[r2SCAN+rVV10] polar orthorhombic (Pca21) Hf0.25Zr0.75O2 with Gd on 6.25% of the cation sites and compensating vacancies on 1.56% of the O sites, stress-free, one quasi-random Zr23Hf7Gd2O63 cell, single domain, axis 1 the long one and 3 along the polarization as counted from fluorite: clamped-ion piezoelectric constant e33 = 0.60 C/m², internal-strain part of the piezoelectric constant e33 = -2.18 C/m², clamped-ion elastic constant C33 = 419 GPa
[DFT-r2SCAN] GaN, Li_Ga–Sc_Ga center, charge -2, Cs symmetry, local vibrational mode: the 7th highest of 9, in a phonon gap: share of the mode's kinetic energy (on the defect's Li) = 0.26, share of the mode's kinetic energy (on an N 2.01 Å from the defect's Li, the higher in share of 2 such) = 0.17, share of the mode's kinetic energy (on an N 2.03 Å from the defect's Li) = 0.10, share of the mode's kinetic energy (on a nearby Sc) = 0.08, share of the mode's kinetic energy (on an N 2.01 Å from the defect's Li, the lower in share of 2 such) = 0.07, share of the mode's kinetic energy (on an N 2.05 Å from the defect's Li) = 0.02
[HSE06-D3(BJ)//r2SCAN+rVV10] fluorinated monoclinic ZrO₂(-111) surface at a F coverage of 18.0 nm⁻², ligand transfer F* + In(CH3)3 → CH3* + InF(CH3)2, which hands CH3 to a top Zr atom (originally bonded to 5 F and 3 O), 1.33 nm² supercell (remark: r2SCAN+rVV10 missed its lab check on barriers; a lower path may exist; a more strongly bound state lies off this path; the starting site has a lower form; the surface is metastable, as it has a lower form): overall barrier (largest rise from any state to a later one, desorption included) = 1.65 eV
[HSE06 on r2SCAN geometries] amorphous indium gallium oxide with an atomic In:Ga ratio of 1:2, O atom (bonded to 2 Ga at 1.79 to 1.80 Å), melt-quench model no. 8, without defects (remark: such values missed their lab check; a learned potential made the glass; the sign means little, as η is near 1): quadrupole coupling C_Q of ¹⁷O = 4.79 MHz
[DFT-r2SCAN] an extra Bi atom in amorphous Ni50Ta50, relaxed from the largest voids, mean over sites (remark: this method missed its lab check; a learned potential made the glass; single hops understate the barrier to diffusion): barrier of the easiest single hop = 1.61 eV
[harmonic transition-state theory on optB88-vdW//rev-vdW-DF2] the reaction Al(N(CH3)2)2* + RuCl4* → Al(N(CH3)2)2Cl* + RuCl3* on Al/Ru-terminated RuAl(110) (remark: the same calculation in rev-vdW-DF2 missed its lab check on barriers): log10 of the forward rate constant in s⁻¹ (200 °C, per site at unit coverages) = 9.1, log10 of the forward rate constant in s⁻¹ (300 °C, per site at unit coverages) = 9.9, log10 of the forward rate constant in s⁻¹ (400 °C, per site at unit coverages) = 10.4, log10 of the backward rate constant in s⁻¹ (300 °C, per site at unit coverages) = 8.7
[LAK on r2SCAN geometries] amorphous indium zinc oxide with an atomic In:Zn ratio of 5:1, Zn atom (bonded to 4 O; 3.96 Å from the defect) at an O vacancy holding two H (charge 0; as two H on metals; the missing O was bonded to 3 In; nearest metals In at 2.0 Å, In at 2.3 Å, In at 2.5 Å, Zn at 2.9 Å and In at 3.4 Å) (remark: such values missed their lab check; a learned potential made the glass): quadrupole coupling C_Q of ⁶⁷Zn = 21.7 MHz
[r2SCAN+rVV10] hydroxylated bixbyite In2O3(111), with 3.4 bridging OH per nm², reaction O-H* + In(EtCp) → O-In* + EtCpH (first ligand exchange), 1.78 nm² cell: length of the new In-O bond in the product = 2.12 Å